CsRbTeSe (space group P3m1) by rSCAN → mean electron effective mass 0.34 m_e
tetragonal Ag₂BiGaS₄ (space group I4̄2m, tetragonal) by PBEsol → mean electron effective mass 0.60 m_e